DFT results

Calculations on intermetallic YScZn (P4/nmm, tetragonal) with r²SCAN yield a cell volume per atom of 23.9 Å3/atom.